Simulation summary

Mg at the Σ3 (111)[1-10] symmetric tilt grain boundary (coherent twin) in fcc Al, 1.21 solute atoms per nm²
functional: r2SCAN
remark: this method missed its lab check; the solute's site lies off the boundary plane
segregation energy at the most stable site, relative to the most stable site in bulk Al (negative = bound): -0.03 eV

H diffusion along the coincidence interface of Al(111) with Ti-terminated TiN(111), matched at 13:12 surface cells, rotated by 16.1°, TiN strained by -1.7% and -1.7%
functional: r2SCAN
remark: this method missed its lab check; an idealized interface
E_seg relative to the most stable bulk Al site (negative = bound): -0.74 eV